Computed values

Ir, Hf<sub>Ir</sub> center, 1 in 27 / r2SCAN+rVV10 / N(E) within ~0.4 eV of E<sub>F</sub> 0.861 states/eV per atom
rhombohedral palladium cobalt rhodium oxide (PdCo<sub>2</sub>RhO<sub>6</sub>) (R3, rhombohedral) / vdW-DF2 / magnetic moment per atom 0.10 Bohr magnetons per atom